Computed values

* Mn substituting for Al at the Σ5 (310)[001] symmetric tilt grain boundary in RuAl with the CsCl structure, most stable site, one solute atom per 0.84 nm²: r2SCAN shortest Mn-Al distance from the solute 2.53 angstrom, shortest Mn-Ru distance from the solute 2.55 angstrom, Bader charge of the manganese solute 0.52 e, magnetic moment of the Mn solute (Hirshfeld) 3.68 Bohr magnetons, V_Vor(Mn solute) 15.5 Å³
* Mn substitution for Cu at the (112)[1-10] symmetric tilt GB in CuAl2 (θ phase), most stable site, one solute atom per 0.83 nm²: r2SCAN shortest Mn-Al distance from the solute 2.48 angstrom, shortest Mn-Cu distance from the solute 2.53 angstrom, Bader charge of the manganese solute -2.24 e, magnetic moment of the Mn solute (Hirshfeld) 2.23 Bohr magnetons, V_Vor(Mn solute) 12.5 Å³